DFT-r2SCAN gives N on O's site next to a vacancy of O in rhombohedral LaAlO3 (R-3c) a lowest obtained energy ΔE_min at 5.37 Å defect spacing and charge +1, measured from the closest-pair configuration of 0.29 eV.
DFT-HSE06 gives a perovskite yttrium orthoferrite(121) slab (top layer O, then 2 O, O and O, from the bulk band edges) an EA of 3.5 eV.
DFT-r2SCAN predicts that a dilute Rh dopant in rock-salt zirconium nitride (Fm-3m, cubic) (remark: it replaces Zr; with a chemical potential of -2.72 eV for the replaced atom) has a heat of solution with respect to the pure elemental solute of 2.00 eV.
r²SCAN+rVV10 with HSE06 band edges predicts that a silicon substitutional on gallium in Ga2AlSb3 (I-4m2, tetragonal) has an unpaired electron count at charge +1 of 0.00 and an unpaired electron count at charge 0 of 1.
RPA+ on HSE06's orbitals gives Hf migration by the vacancy mechanism in GaN (wurtzite, on Ga's site, paired with a vacancy of Ga, charge -2) (remark: this method missed its lab check) a migration barrier in the (0 0 1) plane of 2.58 eV.
DFT-HSE06 gives an aluminum substitutional on zinc in Mg2ZnSeS2 (Cmc21, orthorhombic) (remark: further charges may be stable) a (0/1+) donor level above the valence band of 3.75 eV, a (0/1+) donor level below the conduction band of 0.06 eV, a (1−/0) acceptor level above the valence band of 3.77 eV and a (1−/0) acceptor level below the conduction band of 0.04 eV.
DFT-HSE06 gives the (11-20) surface of Bi3ScS6 (R-3) (ending in Bi over S, from the bulk band edges) a valence band maximum below the vacuum level of 5.8 eV.
DFT-r2SCAN predicts that a ThCr2Si2-type LaCo2Si2(001) slab (top layer a half-occupied layer of La, then Si) has a tensile surface stress τ averaged over in-plane directions of 1.2 N/m.
DFT-r2SCAN gives a neutral vacant hafnium site in Hf5Si3 (P63/mcm, hexagonal) (4d (1/3, 2/3, z) with z = 0, Hf-rich chemical potentials) an unrelaxed defect formation energy of 2.77 eV.
DFT-r2SCAN predicts that a L21 Ni2ZrGa(110) slab (top layer Ni2ZrGa, then Ni2ZrGa) has a tensile surface stress τ averaged over in-plane directions of 4.1 N/m.
r²SCAN with HSE06 band edges gives a boron substitutional on oxygen in o-hafnium oxide (Pca21, orthorhombic) (Wyckoff position 4a at (0.13, 0.43, 0.36), chemical potentials most favourable to the defect) (remark: further charges may be stable) a formation energy E_f of the defect with charge +3 for a Fermi level at the top of the valence band of -6.00 eV, a formation energy E_f of the defect with charge +2 for a Fermi level at the top of the valence band of -2.38 eV, a formation energy E_f of the defect with charge +1 for a Fermi level at the top of the valence band of 1.47 eV, a formation energy E_f of the defect with charge 0 for a Fermi level at the top of the valence band of 5.38 eV, a formation energy E_f of the defect with charge -1 for a Fermi level at the top of the valence band of 9.57 eV and a formation energy E_f of the defect with charge -2 for a Fermi level at the top of the valence band of 14.20 eV.
r²SCAN+rVV10 with HSE06 band edges predicts that antisite antimony on the aluminum sublattice in Ga3AlSb4 (P-43m, cubic) (at the allowed chemical potentials that minimize its formation energy) has a formation energy E_f of the defect with charge +2 for a Fermi level at the top of the valence band of 0.64 eV, a formation energy E_f of the defect with charge +1 for a Fermi level at the top of the valence band of 1.06 eV, a formation energy E_f of the defect with charge 0 for a Fermi level at the top of the valence band of 1.80 eV, a formation energy E_f of the defect with charge -1 for a Fermi level at the top of the valence band of 3.31 eV and a formation energy E_f of the defect with charge -2 for a Fermi level at the top of the valence band of 4.22 eV.